Calculated properties

compound & system & method & remark & result \\
\hline
supported Nb_3 cluster on bare c-TaN(100) with a distorted substrate & lowest-energy geometry found, no chemical reaction with the support & PBEsol & the same calculation in r2SCAN+rVV10 missed its lab check; rests on an intact structure that is metastable against reacting with the surface; a soft, vacancy-free slab, unlike the real crystal & average adatom–adatom binding energy per atom of the cluster, isolated-adatom reference (positive = attractive) 1.22 eV; single-atom removal energy, referenced to an isolated adatom on the surface 1.64 eV; E$_f$/atom, referenced to the bulk metal 1.51 eV \\
a 2-atom Ru cluster on Si(100)-(2×1), with one OH and one H on each dimer, and every OH on the same side of the row & lowest form found, including any reaction with the surface & HSE06+D3(BJ)//r2SCAN+rVV10 & the same calculation in r2SCAN+rVV10 missed its lab check; may include a change of the surface itself; an atom lies within the surface; the lowest form lies wholly beneath the top layer; it reacts with the surface, and a lower structure may well be missing & average adatom–adatom binding energy per atom of the cluster, isolated-adatom reference (positive = attractive) 0.52 eV; per-atom atomization energy of the supported cluster, to free atoms and the bare surface 5.56 eV \\